Task: estimate the HSE result for the (100) surface of ScIn2AlN4 (I-4) (12.0 Å film).
Answer: E_vac − E_VBM 5.70 eV